* Pt12Pd3Ga [P4/mmm], neutral Pd vacancy (site 1 of 2), 32-atom cell, from the pure elements: vdW-DF2 (remark: doubtful: it includes the strain energy of another functional's geometry) formation energy -1.0 eV
* orthorhombic Tl₃FeCl₅ [Fmmm], substitutional Mn impurity at the Tl site (Mn_Tl) (9-fold site), on 1 of 12 sublattice sites: PBEsol total spin magnetic moment of the cell 20 μB, maximum spin magnetic moment on a single atom 4.190 μB
* (0001) trigonal Ca₂Pd₆Sn surface [P3̄m1], 17.9 Å slab: WC (remark: doubtful: it includes the strain energy of another functional's geometry) surface energy γ 1.1 J m⁻²
* HfPdNiAl [P-6m2], (11-20) surface, 4.1 Å film: PET-OMat-S (machine-learned potential) surface energy γ 1.7 J m⁻²